DFT results

Crystal  Space group  System  Method  Result  measured
Gd3B2N4  Immm  -  r2SCAN meta-GGA  density 8.19 g/cm³; energy above competing phases 4 meV/atom; cohesive energy 6.40 eV/atom; states at Fermi level 0.11 per eV per atom  -
cadmium stannate  Pbam  -  r2SCAN meta-GGA  density 7.62 g/cm³; energy above competing phases -15 meV/atom; cohesive energy 3.92 eV/atom  -
cubic perovskite BaSiO3  Pm-3m  -  r²SCAN+rVV10  density 6.56 g/cm³; energy above competing phases 456 meV/atom; cohesive energy 5.94 eV/atom  BaSiO3 (P212121): density 4.44 g/cm³
zinc manganese niobium oxide (Zn₂Mn₂Nb₂O₉)  P3̄c1  -  r2SCAN meta-GGA  density 5.60 g/cm³; energy above competing phases 20 meV/atom; cohesive energy 5.52 eV/atom  -
NiAs-type nickel bismuthide  -  -  r2SCAN meta-GGA  density 11.55 g/cm³; cohesive energy 3.42 eV/atom; states at Fermi level 0.63 per eV per atom  -
scandium vanadium oxide (Sc₃VO₆)  R3̄  -  r2SCAN meta-GGA  density 4.08 g/cm³; energy above competing phases 10 meV/atom; cohesive energy 6.93 eV/atom  -
praseodymium gallium oxide (Pr₃GaO₆)  Cmc2₁  -  r²SCAN+rVV10  density 6.42 g/cm³; energy above competing phases -2 meV/atom  -
K3NaSe2  Ibam  -  r²SCAN+rVV10  density 2.58 g/cm³; energy above competing phases 41 meV/atom; cohesive energy 2.81 eV/atom  -
AgCuHgSiS₄  Pc  ISPIN = 1  r²SCAN+rVV10  density 5.37 g/cm³; cohesive energy 3.60 eV/atom  -
barium vanadium oxide (BaV₃O₈)  P2₁/m  -  r²SCAN+U  density 4.29 g/cm³; energy above competing phases -16 meV/atom  -
Zn₂SeS  P4̄m2  -  r2SCAN meta-GGA  density 4.76 g/cm³; energy above competing phases 10 meV/atom; cohesive energy 3.01 eV/atom  -
Nb4GaC3  P63/mmc  -  r2SCAN meta-GGA  density 7.69 g/cm³; energy above competing phases -12 meV/atom; cohesive energy 7.09 eV/atom; states at Fermi level 0.28 per eV per atom  -
lanthanum aluminum oxide (La₄Al₂O₉)  P2₁/c  -  r²SCAN+rVV10  density 5.33 g/cm³; energy above competing phases 45 meV/atom; cohesive energy 7.00 eV/atom  -
InGe₃Bi  P2₁/m  -  r²SCAN+rVV10  density 7.62 g/cm³; energy above competing phases 280 meV/atom; cohesive energy 3.21 eV/atom; states at Fermi level 0.43 per eV per atom  -
MnNi₂ intermetallic  I4₁/amd  -  r2SCAN meta-GGA  density 8.29 g/cm³; energy above competing phases 40 meV/atom; cohesive energy 4.37 eV/atom; states at Fermi level 0.51 per eV per atom  -
rubidium zinc fluoride (Rb₂Zn₃F₈)  R3̄m  -  r²SCAN+rVV10  density 4.14 g/cm³; energy above competing phases 93 meV/atom; cohesive energy 3.78 eV/atom  -
lithium strontium rhenium nitride (LiSr₂ReN₄)  P2₁/m  -  r2SCAN meta-GGA  density 5.92 g/cm³; energy above competing phases -156 meV/atom; cohesive energy 5.01 eV/atom  -
indium arsenide  P4/nmm  -  r²SCAN+rVV10  density 6.50 g/cm³; energy above competing phases 294 meV/atom; cohesive energy 2.92 eV/atom; states at Fermi level 0.25 per eV per atom  InAs (F-43m): cohesive energy 130 kcal/mol; InAs (cubic, F-43m): density 5.667 g/cm³ (300 K)
Ag₂ZnSiO₄  Pc  -  r2SCAN meta-GGA  density 5.97 g/cm³; energy above competing phases 15 meV/atom; cohesive energy 4.51 eV/atom  -
hafnium tungsten oxide (HfWO₄)  Cmmm  -  r²SCAN+rVV10  density 9.86 g/cm³; energy above competing phases 203 meV/atom; cohesive energy 7.22 eV/atom  -
SrBi3  Pm-3m  -  r2SCAN meta-GGA  density 9.20 g/cm³; energy above competing phases 55 meV/atom; cohesive energy 2.64 eV/atom; states at Fermi level 0.44 per eV per atom  -
sodium manganese selenide (Na₂MnSe₂)  Ibam  -  r2SCAN meta-GGA  density 3.58 g/cm³; energy above competing phases -11 meV/atom; cohesive energy 3.28 eV/atom  -
Mn₁₅Ni₁₆Pd intermetallic  Fm3̄m  -  r2SCAN meta-GGA  density 7.82 g/cm³; energy above competing phases 17 meV/atom; cohesive energy 4.25 eV/atom; states at Fermi level 0.34 per eV per atom  -
magnesium palladium hafnium oxide (Mg₁₅PdHf₈O₃₂)  P1  -  r2SCAN meta-GGA  density 5.60 g/cm³; energy above competing phases 116 meV/atom; cohesive energy 6.19 eV/atom  -
CuNb₂CS₂  P3m1  -  r2SCAN meta-GGA  density 6.13 g/cm³; energy above competing phases 36 meV/atom; cohesive energy 5.90 eV/atom; states at Fermi level 0.25 per eV per atom  -
lithium strontium calcium oxide (LiSr₂₄Ca₇O₃₂)  R3m  -  r2SCAN meta-GGA  density 4.59 g/cm³; energy above competing phases 52 meV/atom; cohesive energy 5.28 eV/atom; states at Fermi level 0.33 per eV per atom  -
Dy₃NSe₃  Pnma  -  r²SCAN+D4  density 7.67 g/cm³; energy above competing phases 6 meV/atom  -
Sc₄Pt₃Cu intermetallic  Pm  -  r2SCAN meta-GGA  density 9.36 g/cm³; energy above competing phases 19 meV/atom; cohesive energy 5.70 eV/atom; states at Fermi level 0.59 per eV per atom  -
LaGdAl₄ intermetallic  F4̄3m  -  r2SCAN meta-GGA  density 5.21 g/cm³; energy above competing phases 21 meV/atom; cohesive energy 4.25 eV/atom; states at Fermi level 0.44 per eV per atom  -
ScAl2B6  Pbam  -  r2SCAN meta-GGA  density 3.35 g/cm³; energy above competing phases 18 meV/atom; cohesive energy 5.73 eV/atom; states at Fermi level 0.18 per eV per atom  -
Sc3AlO  Pm-3m  -  r2SCAN meta-GGA  density 3.54 g/cm³; energy above competing phases -39 meV/atom; cohesive energy 5.27 eV/atom; states at Fermi level 0.64 per eV per atom  -
Zr₂TiRh₃ intermetallic  Immm  -  r2SCAN meta-GGA  density 8.79 g/cm³; energy above competing phases -5 meV/atom; cohesive energy 6.28 eV/atom; states at Fermi level 0.39 per eV per atom  -